| Compound | Symmetry | System | Theory | Remark | Result |
|---|---|---|---|---|---|
| amorphous mixed oxide of indium, gallium and zinc in the atomic proportions 2:3:1 | - | Ga atom (bonded to 4 O at 1.77 to 1.87 Å), defect-free quenched configuration #7 | r2SCAN with semicore states | such values missed their lab check; a learned potential made the glass | ⁷¹Ga quadrupolar coupling constant C_Q 22.3 MHz |
| amorphous mixed oxide of indium, gallium and zinc in the atomic proportions 3:2:1 | - | Zn atom (bonded to 4 O at 1.89 to 2.11 Å), defect-free quenched configuration #8 | LAK on r2SCAN geometries | such values missed their lab check; a learned potential made the glass | ⁶⁷Zn quadrupole coupling constant (C_Q) -27.4 MHz |
| non-crystalline In-Zn oxide of metal composition In:Zn = 1:2 | - | O atom (bonded to 4 Zn; 3.60 Å from the defect) at interstitial H (charge -1; as a hydroxyl; nearest metals In at 2.4 Å, Zn at 2.5 Å, Zn at 2.5 Å, In at 2.6 Å and Zn at 3.4 Å) | HSE06 on r2SCAN geometries | such values missed their lab check; a learned potential made the glass; it may ionize in a larger cell; metals trap two of the electrons, and in HSE06 such forms are almost never as stable as charge +1 | oxygen-17 quadrupolar coupling C_Q 2.77 MHz |
| the reaction SiH3* → SiH2* + H* on Si/Ti-terminated C54-TiSi2(131) (axes a < b < c) | - | - | harmonic transition-state theory on RPBE//rev-vdW-DF2 | - | decadic logarithm of the forward rate coefficient in s⁻¹ at 200 °C 9.5; decadic logarithm of the forward rate coefficient in s⁻¹ at 300 °C 10.2; decadic logarithm of the forward rate coefficient in s⁻¹ at 400 °C 10.7; base-10 logarithm of the per-site reverse rate constant in s⁻¹ at 300 °C and unit coverages 9.6 |
| non-crystalline Ga-Zn oxide of metal composition Ga:Zn = 1:5 | - | O atom (bonded to 1 Ga and 2 Zn; 3.30 Å from the defect) at interstitial H (charge +1; as a hydroxyl; nearest metals Zn at 2.4 Å, Zn at 2.5 Å, Zn at 2.6 Å, Zn at 2.6 Å and Ga at 2.8 Å) | HSE06 on r2SCAN geometries | such values missed their lab check; a learned potential made the glass | oxygen-17 quadrupolar coupling C_Q 3.39 MHz |
| NbOI₂-type phase of monolayer NbOI₂ | - | -2% strain on the halogen-bridged axis, other lattice vector held, relaxed from a polar initial guess | DFT-PBEsol | not checked against measurements | 2D stress along the metal–O chain axis (sign convention: tension > 0) -0.11 N/m; 2-dimensional stress along the halogen-bridged axis, positive when tensile -1.43 N/m |
| reaction 2 Ni(dmap)2(g) + 13 AlH(CH3)2(g) → Ni2Al3(s) + 4 Al(dmap)(CH3)2(g) + 6 Al(CH3)3(g) + 13/2 H2(g) | - | dmap: 1-dimethylamino-2-propoxide | RPBE//rev-vdW-DF2 | this method missed its lab check, putting depositions too far uphill | ZPE-uncorrected reaction energy (electronic energies only) -15.90 eV; Gibbs free energy of reaction at 200 °C and 1 bar partial pressure of each gas -14.84 eV; Gibbs free energy of reaction at 300 °C and 1 bar partial pressure of each gas -14.70 eV; Gibbs free energy of reaction at 400 °C and 1 bar partial pressure of each gas -14.56 eV |
| the aqueous cleavage of the Sn-O bond of SnF3-OSn(OH)3 (a cluster model of SnO2) by OH⁻ | - | 3 further explicit waters, etchant at 1 mol/L, hydrolysis | ωB97M-V/SMD//B3LYP-D4 | this method missed its lab check; the metal has fewer neighbors than in many solids, so may react far more easily than its film; the metal may hold too few waters; ωB97M-V's barriers on metals are below measured ones; forms with a further bridge, which can be much lower, were left out | activation free energy at 25 °C (largest rise from the reactants or any earlier minimum) 69.5 kJ/mol; common logarithm of the transition-state theory (TST) rate per bond per second in 1 molar etchant at 25 °C 0.6 |
| aqueous-phase Si–N bond breaking by H₃PO₄ in silicon nitride modeled by the SiF₃-NHSiH₃ cluster | - | associative attack at 1 molar etchant, with 6 more water molecules included explicitly | ωB97M-V/SMD//B3LYP-D4 | this method missed its lab check | G(reactant complex) − G(separated reactants) at 25 °C 32.2 kJ/mol; relative Gibbs energy of TS1 (Si-O formation, 25 °C, separated reactants taken as zero) 34.9 kJ/mol; Gibbs free energy of the first intermediate (adduct) relative to the separated reactants at 25 °C 13.4 kJ/mol; relative Gibbs energy of TS2 (hydrogen transfer, 25 °C, separated reactants as zero) 24.4 kJ/mol; Gibbs free energy of the second intermediate (adduct) relative to the separated reactants at 25 °C 0.9 kJ/mol; G_rel of the 3rd TS (Si-O bond-forming step, T = 25 °C, zero at separated reactants) 12.9 kJ/mol |
| vapor-phase protonolysis of Mo(N(CH₃)₂)4 with N₂H₄, yielding Mo(N(CH₃)₂)3(NH₂NH) + HN(CH₃)₂ | - | - | r2SCAN-D4//ωB97X-D3(BJ) | the same calculation in ωB97M-V missed its lab check on activation energies | Δ‡H at 298 K (singlet PES, referenced to separated reactants) 34.2 kJ/mol |
| wurtzite Al₀.₇₅Sc₀.₂₅N with substitutional Be (2.08% of cations) and substitutional O (2.08% of anions) | - | stress-free, one Al₃₅Sc₁₂BeN₄₇O SQS, homogeneous ferroelectric reversal along the path through the layered-hexagonal nonpolar reference | DFT-PBEsol | the same calculation in r2SCAN+rVV10 missed its lab check; real films switch at far lower fields | Ec (intrinsic, max. path slope, forward) 13.4 MV/cm; intrinsic coercive field from the maximum slope of the switching path, backward 12.9 MV/cm |
| 4H-SiC | P63mc | P on Si's site next to vanadium (V, which isn't a vacancy) on Si's site, 4H polytype, charge +1, C1 symmetry | PBEsol at r2SCAN's lattice | - | average distance between the defect P atom and 4 neighboring C atoms 1.813 angstrom |
| one O atom on free-standing graphene with a trivacancy | - | at its landing site | RPBE-D3(0) on r2SCAN+rVV10 geometries | bonds of the sheet break open; an electronic state is unsure; the spin state depends on the k-mesh | M_tot (spin) 2 μ_B |
| BCl₃ adsorbed on Pt(111)-(2×2)-O with 0.25 ML O in fcc hollows | - | molecular adsorption, coverage 0.94 nm⁻² | rev-vdW-DF2 | not checked against measurements; partly dissociated, with a bond stretched by over 18%; a bond of the surface opens | adsorption energy E_ads (negative = exothermic) -1.63 eV |
| gas-phase dissociative ionization e⁻ + Ta(NEt)Cl3 → Ta(NEt)Cl2⁺ + Cl + 2 e⁻ | - | - | CCSD(T)//ωB97X-D3(BJ) | not checked against measurements | thermochemical onset at 0 K 12.64 eV |
| amorphous mixed oxide of indium, gallium and zinc in the atomic proportions 1:1:4 | - | Zn atom (neighbours O at 1.92, 2.00 and 2.02 Å; H at 1.67 Å; nearest metal Zn at 2.86 Å; 1.67 Å from the defect) at interstitial H (charge -1; as H on metal; nearest metals Zn at 1.7 Å, In at 2.0 Å, Zn at 2.8 Å, In at 3.3 Å and Zn at 3.4 Å) | HSE06 ΔSCF on r2SCAN geometries | not checked against measurements; a learned potential made the glass; usually not the lowest form at this charge; without the cell's charged background, about 0.2 eV higher per unit of positive charge | Zn 2p BE shift vs. mean Zn BE of the defect-free film 0.20 eV |